Computed values

According to DFT (PBE), ordered Hf$_{0.5}$Zr$_{0.5}$SiSe (No. 74) (remark: doubtful: it includes the strain energy of another functional's geometry) has a mixing enthalpy with respect to P4/nmm ZrSiSe and P4/nmm HfSiSe of -0.157 meV atom⁻¹.